Formula & System & Method & Remark & Result \\
\hline
(0001) surface of β-Si₃N₄ terminated by NH₂ (6.0 nm⁻²) and NH (6.0 nm⁻²) & etch step (*N)2(*NH)SiH + HF(g) → (*N)2(*NH)SiF + H2(g) (HF replacing H), in-plane cell area of 1.50 nm² & transition-state theory on r2SCAN+rVV10 & this method missed its lab check on barriers & log10 of the rate of passage through the TS in s⁻¹ per free site from the gas-phase reactant at 1 Torr and 25 °C -13.1; log10 of the rate of passage through the TS in s⁻¹ per free site from the gas-phase reactant at 1 Torr and 250 °C -6.3; log10 of the rate of passage through the TS in s⁻¹ per free site from the gas-phase reactant at 1 Torr and 600 °C -2.5; base-10 logarithm of the first-order rate constant in s⁻¹ for reaction of the adsorbed reactant at 25 °C -12.8; base-10 logarithm of the first-order rate constant in s⁻¹ for reaction of the adsorbed reactant at 250 °C -1.8; base-10 logarithm of the first-order rate constant in s⁻¹ for reaction of the adsorbed reactant at 600 °C 4.1 \\
Pca2₁ HfO₂ with 3.12% Sn on the cation sites & unstressed, one Hf₃₁SnO₆₄ SQS, +P to −P along the lowest unconstrained path located, 32 f.u. switched & r2SCAN+rVV10 & - & volume per cation site (TS) 32.84 Å³; calculated VBM–CBM gap (at the transition state) 4.61 eV \\